First-principles data

crystal	symmetry	system	method	remark	electron band mass [m_0]
Al1 Ga1 N4 Sc2	Pm	-	DFT-PBEsol	-	0.33
Cr1 Li3 O8	I4̄2m	-	DFT-r2SCAN	-	7.08
LiCdBN2	I-4m2	-	DFT (LDA)	-	0.46
O1 Pb2 Po1	P4/nmm	-	DFT-r2SCAN	doubtful	0.41
beta-NaFeO2-type ZnGeN₂	-	+1.5% uniaxial deformation along [100]	DFT-r2SCAN	-	0.19
Si2HCl5	P21/c	at 1.5 GPa	TASK	doubtful	2.26
Mg6Cd2Zn4Te3Se9	Pm	-	PBEsol+D3(BJ)	-	0.11
gamma-TaNO	-	-1.6% isotropic strain within the (100) plane	DFT-PBEsol	doubtful	0.63
As1 Ca2 O6 Sc1	Fm3̄m	-	MS-PBEl	-	0.55
Bi2GaSbTe6	P1	-	r2SCAN+rVV10	doubtful	0.28
Al5 As3 P1 Sb1	Imm2	with the lattice vectors of Ga₅PAs₃Sb	DFT-HSE06	doubtful	0.35
C1 F2 N2 Sr2	P3̄m1	-	rSCAN	-	0.61
Mg1 O3 Sn2	Pmn2₁	+2% isotropic strain within the (001) plane	DFT-r2SCAN	-	0.48
Nb2 O10 Ta1 V1	Cm	external pressure of 4 GPa	DFT-r2SCAN	doubtful	0.68
In2GaB2N5	Cm	-	DFT-PBEsol	-	0.22
Hf1 O4 Zr1	P4̄m2	+1.2% isotropic strain within the (001) plane	rev-vdW-DF2	-	0.85
C₇H₁₁NO₄	P2₁	-	r2SCAN+rVV10	doubtful	3.52
Cd1 Mg1 Se1 Te1	Pmn2₁	with the lattice vectors of HgMgSeTe	LMBJ	-	0.21
SeS	P1	-	r2SCAN+D3(BJ)	doubtful: it relaxed to a cell whose proportions differ from the given one's by over 8%	0.95
CaS₂C₂O₆H₆	R3̄	with the lattice vectors of CaS₂C₂O₆F₆	rev-vdW-DF2	-	0.92
Co1 Cs2 F1 S1 Se1	Cm	uniaxial ε_[112̄0] = +2%, ε_⊥ = 0	DFT-HSE06	doubtful	0.77
Nb2 O7 Sr2	Cmc2₁	-3% uniaxial deformation along [100]	DFT-r2SCAN	-	1.34
C4 Mn1 N1 S5	C2/c	-	rVV10	-	2.04
C9H9ClO3	P21	at 1.5 GPa	DFT (LDA)	doubtful	5.38